Computed values

| crystal | case | functional | remark | result |
|---|---|---|---|---|
| monoclinic HfO$_2$ | interstitial rhodium atom, N↑ − N↓ equivalent to 1 μB at q = 0 and 0 μB at q = -1 | HISS | one charge is never the lowest (negative U); a lower electronic state was found; one vibration describes it poorly; the host also self-traps holes; such barriers missed their lab check, and real ones can be far lower | Marcus hole-capture barrier, q = -1 1.56 eV |
| α-quartz SiO2(0001) with 9.7 F per nm² | band of the Si-F stretch of F bonded to Si (the higher in wavenumber of 2 such; one mode per cell), slab model with a cell area of 1.4 nm² | PBEsol | not checked against measurements; rough, from few k-points | I$_{IR}$ per cell (in-plane, x + y) 570 km/mol |